DFT results

the reaction Ir(CH2CHCH2)3* + H* → Ir(CH2CHCH2)2* + CH3CHCH2* on Ir(211) precovered with 5.5 H per nm² (1.82 nm² cell) was studied in optB88-vdW//rev-vdW-DF2 (remark: the same calculation in rev-vdW-DF2 missed its lab check on clean surfaces' barriers; only an estimate, as no saddle converged), where its energy barrier measured from the isolated adsorbed reactants equals 1.23 eV.